An O atom (bonded to 3 In; to 4 In without the defect; 3.27 Å from the defect) at an O vacancy (charge 0; the missing O was bonded to 2 In, 1 Ga and 1 Zn; nearest metals Ga at 1.4 Å, In at 2.0 Å, In at 2.2 Å, Zn at 2.6 Å and Ga at 3.2 Å) in a-In–Ga–Zn–O with cation ratio In:Ga:Zn = 3:1:1 was studied in r2SCAN (remark: such values missed their lab check; a learned potential made the glass; it may ionize in a larger cell), where its nuclear quadrupole coupling constant C_Q of ¹⁷O equals 4.01 MHz and its EFG asymmetry parameter η equals 0.29.
An Y-site vacancy complexed with a Ge-on-Y substitution in C-type yttrium(III) oxide (charge -1, spin 1/2, on the Y site with 6 O at a mean 2.28 Å and the Y site with 6 O at a mean 2.28 Å, about C1 symmetry, nucleus: O with 4 Y at 2.20 to 2.33 Å, 2.89 Å from the atom with the most spin) was studied in r²SCAN on HSE06 geometries (remark: this charge is never the stable one; in a test radical the isotropic part was over 25% off the all-electron value), where its isotropic hyperfine interaction with the oxygen-17 nucleus equals -9.00 MHz and its electron–nuclear dipolar coupling constant T for ¹⁷O (A∥ = A_iso + 2T) equals -6.45 MHz.
Within PBEsol, the band of the C-C stretch of CH3 bonded to C (mixed with the rock of CH3 bonded to C; skeletal bend at S bonded to C and three Ru; one mode per cell) at the reacting site after the step EtSH → SEt* + H* (EtSH dissociates at a bond to H) on bare Ru(0001) surface (1.0 nm² cell) (remark: not checked against measurements; the product may have lower forms) is found to have an out-of-plane IR intensity per cell of 0.7 km/mol.
A S-on-P substitution complexed with an O-on-P substitution in gallium(III) phosphide (charge +1, spin 1/2, about Cs symmetry, nucleus: S with 4 Ga at 2.42 to 2.46 Å, part of the defect, 2.46 Å from the atom with the most spin) was studied in HSE06 (remark: this charge is never the stable one; the isotropic part lacks core polarization), where its A_iso(³³S) equals 26.6 MHz and its uniaxial hyperfine constant (A∥ − a)/2 of sulfur-33 equals 4.16 MHz.